DFT-r2SCAN predicts that ZrMnNiAl5 (I4mm) has a n(Al 3p) per atom summed over filled states of 2.2 and an aluminum 3p band centre (filled states only, Fermi level at zero) of -3.91 eV. DFT-r2SCAN gives NiPtCu (P4/nmm) a smallest nickel–nickel separation d_min of 2.42 Å, a smallest copper–copper separation d_min of 2.49 Å and a first-neighbor distance r(Ni–Pt) of 2.61 Å. r²SCAN+rVV10 gives PbSb2Te4 (R-3m) a valence-band hole effective mass within the ab plane of 0.14 m_e and a hole eff. mass (c direction) of 0.51 m_e. DFT-r2SCAN gives Ni2In2Ga (Immm) a mean atoms-in-molecules (AIM) basin volume for Ni of 14.2 Å3, a mean atoms-in-molecules (AIM) basin volume for In of 18.5 Å3 and a mean atoms-in-molecules (AIM) basin volume for Ga of 14.5 Å3. DFT-r2SCAN predicts that Ca3IrZn2 (Pnma) has a first-neighbor distance r(Ir–Zn) of 2.51 Å and a first-neighbor distance r(Ca–Ir) of 2.95 Å. r²SCAN+rVV10 predicts that Ag2CdSnTe3S (Cm) has a compression modulus of 46 GPa. r²SCAN+rVV10 gives C15H12N2O2 (P2_1) an energy separation ΔE to the next valence band of 0.00 eV. r²SCAN+rVV10 predicts that Tl3InSe2 (C2/m) has a heat of formation of -0.39 eV atom⁻¹. DFT-r2SCAN predicts that CeCoSb2 (P4/nmm) has a DOS at EF of 1.11 per eV per atom. r²SCAN + spin-orbit coupling gives Na2LiAgCl4 (Imma) a valence-band spin splitting of 0.00 meV, a coefficient α of the SOC-induced valence-band spin splitting of 0.00 eV Å, a conduction-band spin splitting of 0.00 meV and a conduction-band spin-splitting constant α of 0.00 eV Å. r²SCAN+rVV10 shifted to the HSE06 gap predicts that Cs4AuBrF2 (I4/mmm) has an ordinary index no at 589 nm (E ⊥ c) of 1.82 and a refractive index along the c axis at 589 nm of 1.84. DFT-r2SCAN gives La2Zn3Ga4Al (P-4m2) a first-neighbor distance r(Zn–Ga) of 2.47 Å, a first-neighbor distance r(Ga–Al) of 2.60 Å and a first-neighbor distance r(La–Ga) of 3.27 Å. DFT-r2SCAN gives Hf2Ni3Rh3 (Pmmm) a magnetic moment at the Hf site of -0.08 Bohr magnetons. r²SCAN shifted to the HSE06 gap predicts that Ca2In2O5 (Ima2) has a long-wavelength refractive index of 1.92, an electronic contribution to the dielectric constant of 3.69, a refractive index at 589 nm of 1.97, a double refraction at long wavelengths of 0.009, a birefringence value (Δn) at λ = 589 nm of 0.017 and a threshold energy for direct absorption of 1 per micrometer of 3.45 eV. DFT-r2SCAN gives ZrRhPtCu (Pmmm) a heat of formation of -0.80 eV atom⁻¹. DFT-r2SCAN predicts that LaNiGa2Ge (Imm2) has a crystallographic density Dx of 7.38 g cm⁻³. DFT-r2SCAN gives Mg6Ag5In (Immm) a heat of formation of -0.20 eV atom⁻¹. DFT-r2SCAN gives Rb3Cd2F7 (I4/mmm) an energy separation ΔE to the next valence band of 0.00 eV. r²SCAN+rVV10 shifted to the HSE06 gap gives C5H8O3S (P-1) a threshold energy for direct absorption of 1 per micrometer of 5.58 eV, a theoretical excess of the optical onset over the energy gap of 0.10 eV, a threshold energy for direct absorption of 10 per micrometer of 6.67 eV, an α_direct at λ = 589 nm of 0.00 per μm and an ideal PCE at 0.5 μm absorber thickness (direct transitions only) of 0.0 %. DFT-r2SCAN gives CsNa2GaF6 (R3) a mean atoms-in-molecules (AIM) basin volume for Cs of 33.7 Å3, a mean atoms-in-molecules (AIM) basin volume for Na of 8.7 Å3, a mean atoms-in-molecules (AIM) basin volume for Ga of 6.6 Å3 and a mean atoms-in-molecules (AIM) basin volume for F of 16.2 Å3. DFT-r2SCAN gives Mg6PtCu2 (Immm) a maximum ρλ over the transport axes of 16.5 ×10⁻¹⁶ Ω m². DFT-r2SCAN predicts that Yb2NCl3 (P-1) has a magnitude of the spin contribution to the ytterbium magnetic moment in the presence of SOC of 0.25 Bohr magnetons, a magnitude of the spin contribution to the nitrogen magnetic moment in the presence of SOC of 0.14 Bohr magnetons and a total spin magnetic moment with spin-orbit coupling of 0.81 μB per formula unit. DFT-r2SCAN predicts that CaCrRhP2 (I-4m2) has a net magnetic moment μ of 0.00 μB/atom. DFT-r2SCAN predicts that Ba2AgAu2 (P4/mbm) has a n(Ba 5p) per atom summed over filled states of 6.0, a barium 5p band centre (filled states only, Fermi level at zero) of -14.24 eV, a n(Ag 4d) per atom summed over filled states of 9.9, a silver 4d band centre (filled states only, Fermi level at zero) of -4.50 eV, a n(Au 5d) per atom summed over filled states of 9.8 and a gold 5d band centre (filled states only, Fermi level at zero) of -4.72 eV. DFT-r2SCAN gives Sc2CO (Pmmn) a compression modulus of 174 GPa. DFT-r2SCAN predicts that ScMg2Pd9 (P4/mmm) has a ħω_p (intraband, unscreened) of 4.83 eV, a lowest principal unscreened plasma frequency of 4.57 eV, a lowest plasmon frequency of 8.21 eV, a solar absorptivity of the opaque material of 38 %, a daylight transmission at 10 nm thickness of 17 % and a spectral extent of optical hyperbolicity of 0.00 eV. r²SCAN+rVV10 gives C32H26CrN6S8 (P-1) a Vzz at the Cr nucleus of 3.08 ×10²¹ V/m², a chromium electric field gradient (EFG) asymmetry parameter of 0.28, a Cr quadrupolar coupling magnitude of 11.2 MHz and a position of the highest-frequency peak in the chromium NQR spectrum of 5.66 MHz. DFT-r2SCAN predicts that TaCoIrZn (F-43m) has an ε″ (interband, 0.5 eV) of 36, an ε″ (interband, 0.75 eV) of 29, an ε″ (interband, 1 eV) of 17, an ε″ (interband, 1.25 eV) of 12, an ε″ (interband, 1.5 eV) of 17 and an ε″ (interband, 2 eV) of 18. DFT-r2SCAN predicts that Ra2Ge (Pnma) has a cell volume per atom of 43.1 Å3/atom. DFT-r2SCAN gives Na10O3Br4 (I4/mmm) a first-neighbor distance r(Na–O) of 2.25 Å and a first-neighbor distance r(Na–Br) of 2.92 Å. r²SCAN+U gives Co3Sb4O6F6 (R3) a band gap pressure coefficient of 0.1 meV/GPa, a theoretical band gap volume deformation potential of -0.01 eV, a theoretical direct-gap volume deformation potential aV of -0.01 eV, a slope of ln(magnetic moment) vs. ln(volume) of 0.02 and a bulk modulus B of 70.8 GPa. r²SCAN shifted to the HSE06 gap gives LaSbO4 (I4_1/a) a threshold energy for direct absorption of 1 per micrometer of 4.60 eV, a theoretical excess of the optical onset over the energy gap of 0.01 eV, a threshold energy for direct absorption of 10 per micrometer of 5.16 eV, an α_direct at λ = 589 nm of 0.00 per μm and an ideal PCE at 0.5 μm absorber thickness (direct transitions only) of 0.0 %.